{"formula": "zinc-blende CdTe", "case": "Sn-on-Cd substitution, 1 in 16", "xc": "hybrid DFT (HSE06)", "remark": "doubtful: it includes the strain energy of another functional's geometry", "energy of substitution [eV]": 1.49}
{"formula": "BaScCuSe3", "sg": "Cmcm", "case": "Br substituting for Se (4-fold site), 1 in 18", "xc": "DFT (PBEsol)", "energy of substitution [eV]": 0.58}
{"formula": "MgZn5S4Se2", "sg": "P3m1", "case": "Sb substituting for Se (next to 3 Mg and 1 Zn), 1 in 6", "xc": "DFT (PBEsol)", "energy of substitution [eV]": 3.28}
{"formula": "anti-ThCr2Si2-type La2BiO2", "case": "Se-on-O substitution, 1 in 10", "xc": "DFT (PBEsol)", "energy of substitution [eV]": 5.42}
{"formula": "orthorhombic Ba3LaTe4", "sg": "Cmmm", "case": "Ca-on-Ba substitution (site 1 of 2), 1 in 12", "xc": "BEEF-vdW", "remark": "doubtful: it includes the strain energy of another functional's geometry", "energy of substitution [eV]": 0.88}
{"formula": "hexagonal TiO", "sg": "P-62m", "case": "Mg-on-Ti substitution (6-fold site), 1 in 18", "xc": "DFT (PBEsol)", "energy of substitution [eV]": 0.91}
{"formula": "tetragonal Cs2SrCdAs2", "sg": "P-4m2", "case": "Ge-on-As substitution, 1 in 16", "xc": "PBEsol+D3(BJ)", "remark": "doubtful: it includes the strain energy of another functional's geometry", "energy of substitution [eV]": 1.80}
{"formula": "monoclinic Nb3CN2", "sg": "P21", "case": "H-on-N substitution (site 1 of 2), 1 in 8", "xc": "DFT (PBEsol)", "energy of substitution [eV]": 2.41}
{"formula": "hexagonal Sc4C2SSe", "sg": "P-6m2", "case": "P-on-C substitution, 1 in 8", "xc": "hybrid DFT (HSE06)", "energy of substitution [eV]": -1.24}
{"formula": "B11 TiAg", "case": "Mn-on-Ti substitution, 1 in 16", "xc": "DFT (PBEsol)", "energy of substitution [eV]": 1.00}
{"formula": "triclinic Y2C3N6", "sg": "P-1", "case": "Au-on-Y substitution, 1 in 6", "xc": "WC", "remark": "doubtful: it includes the strain energy of another functional's geometry", "energy of substitution [eV]": 9.58}
{"formula": "cubic CuBC4N4", "sg": "P-43m", "case": "Cd-on-Cu substitution, 1 in 4", "xc": "DFT (PBEsol)", "energy of substitution [eV]": 2.29}
{"formula": "orthorhombic In7P4As2Sb", "sg": "Imm2", "case": "Sn-on-In substitution (site 6 of 7), 1 in 14", "xc": "DFT (PBEsol)", "energy of substitution [eV]": 0.91}
{"formula": "rhombohedral Ca2RuZn3", "sg": "R-3m", "case": "Zr-on-Ca substitution, 1 in 8", "xc": "r²SCAN+rVV10+SOC", "energy of substitution [eV]": -0.08}
{"formula": "rhombohedral RbZn2BO3Br2", "sg": "R32", "case": "Se-on-Br substitution, 1 in 8", "xc": "MACE-MPA-0 (machine-learned potential)", "energy of substitution [eV]": 2.38}
{"formula": "orthorhombic La2TiRh4Si3", "sg": "C222", "case": "Zn-on-Si substitution (4-fold site), 1 in 9", "xc": "DFT (PBEsol)", "energy of substitution [eV]": 1.42}
{"formula": "Y2IrRh3Ge4", "sg": "C222", "case": "Pb substituting for Ge (next to 1 Ge and 4 Rh), 1 in 12", "xc": "DFT (PBEsol)", "energy of substitution [eV]": 2.10}
{"formula": "trigonal TiPdTe4", "sg": "P-3m1", "case": "Pb-on-Ti substitution, 1 in 4", "xc": "SCAN+rVV10", "energy of substitution [eV]": 1.94}
{"formula": "TaPd", "sg": "P4/nmm", "case": "Sb substituting for Ta, 1 in 16", "xc": "DFT (r2SCAN)", "energy of substitution [eV]": 0.28}
{"formula": "trigonal Pt2Si", "sg": "P31m", "case": "Pb-on-Pt substitution (11-fold site), 1 in 18", "xc": "mBEEF", "remark": "doubtful: it includes the strain energy of another functional's geometry", "energy of substitution [eV]": 2.69}
{"formula": "rhombohedral Sc8C3NS3", "sg": "R-3m", "case": "Hf-on-Sc substitution (6-fold site), 1 in 16", "xc": "DFT (PBEsol)", "energy of substitution [eV]": -0.16}
{"formula": "Zr3S4Se2", "sg": "P-3m1", "case": "P substituting for Se, 1 in 14", "xc": "r²SCAN+rVV10", "energy of substitution [eV]": 2.44}
{"formula": "Mg2AgAlTe4", "sg": "I-42m", "case": "Ti substituting for Al, 1 in 5", "xc": "SCAN+rVV10", "remark": "doubtful: it includes the strain energy of another functional's geometry", "energy of substitution [eV]": 0.32}
{"formula": "trigonal MgV2O4", "sg": "P3m1", "case": "Ti-on-vanadium substitution (site 6 of 6), 1 in 12", "xc": "MS0", "energy of substitution [eV]": -2.30}